First-principles data

Formula, Functional, Remark, Result
"largely disordered Ta3Be on top of HfO2, with 2 O/nm² at the interface", r2SCAN with HSE06 band edges, a learned potential made the glass; doubtful, hole barrier height 4.232 eV
Pm-3n Nb3Sn(110) on Fdd2 Au2O3(010), r2SCAN+rVV10, -, d_min (film–substrate) 1.82 Å; interfacial dipole -1.97 eV